Calculated properties

carbon disulfide [No. 62] by HSE06+D3 → atomic volume 29.8 Å³/atom
BaSbAs2 [No. 12], under 1 GPa by SG4 → atomic volume 27.5 Å³/atom